{"formula": "ordered ZnS₀.₅Se₀.₂₅Te₀.₂₅", "sg": "P3m1, No. 156", "xc": "PET-OMat-S+D3(BJ) (machine-learned potential)", "lowest zone-centre optic mode frequency (negative when imaginary) [1/cm]": 31.55, "average lattice thermal conductivity at 300 K [W/(m·K)]": 7.458, "phonon thermal conductivity perpendicular to the c-axis at 300 K [W/(m·K)]": 8.606, "κph ∥ c at 300 K [W/(m·K)]": 5.162, "mean κ_lat of the monoisotopic crystal at T = 300 K [W/(m·K)]": 7.741}
{"formula": "PtRh", "sg": "R3̄m, No. 166", "xc": "optB88-vdW", "mean density of states in a window of roughly ±0.4 eV centred on EF [states/eV per atom]": 1.650}
{"formula": "Ga4AsPSb2", "sg": "I-4", "case": "+0.5% uniaxial strain along [100]", "xc": "r2SCAN meta-GGA", "remark": "without LO-TO splitting", "maximum zone-center phonon frequency (no LO-TO splitting) [1/cm]": 340}
{"formula": "TiCo2In", "sg": "Fm-3m", "xc": "r2SCAN meta-GGA", "remark": "doubtful", "theoretical density [g/cm³]": 8.412, "average nearest-neighbor distance ⟨dNN⟩ [Å]": 2.620, "lattice parameter along the a axis [Å]": 6.051, "avg. NN distance at the In site (8 neighbors) [Å]": 2.620}
{"formula": "hexagonal InGaO3", "sg": "P63/mmc", "case": "at 3 GPa", "xc": "optPBE-vdW", "remark": "without LO-TO splitting", "maximum zone-center phonon frequency (no LO-TO splitting) [1/cm]": 647}
{"formula": "Hf₂TeSe₄S₂", "sg": "C2, No. 5", "xc": "r2SCAN+rVV10", "volume per atom [Å³ per atom]": 25.4}
{"formula": "La₄Zn₃Ga", "sg": "R3̄m, No. 166", "xc": "r2SCAN meta-GGA", "formation energy [eV atom⁻¹]": -0.41}
{"formula": "SrAgGa", "sg": "Imm2, No. 44", "xc": "AM05", "remark": "doubtful: it includes the strain energy of another functional's geometry", "formation energy [eV atom⁻¹]": -0.37}
{"formula": "Ti2GaS", "sg": "R3m", "xc": "HSE06 hybrid DFT", "theoretical VBM–CBM gap [eV]": 0.00}
{"formula": "Ag₂PbSe₂Te", "sg": "Cmc2₁, No. 36", "xc": "DFT (PBEsol)", "lowest zone-centre optic mode frequency (negative when imaginary) [1/cm]": 15.14}
{"formula": "ordered In₀.₅Ga₀.₅TeI", "sg": "P1, No. 1", "xc": "r2SCAN+D3(BJ)", "frequency of the highest optical mode at Γ in the computed cell [1/cm]": 241.2, "alloy formation enthalpy from the C2/m parent compounds InTeI and GaTeI [meV per atom]": 9.769}
{"formula": "Nb2PtCu", "sg": "I4/mmm", "xc": "N12", "mean density of states in a window of roughly ±0.2 eV centred on EF [states/eV per atom]": 0.706, "average electron speed at the Fermi level [10⁵ m/s]": 5.422}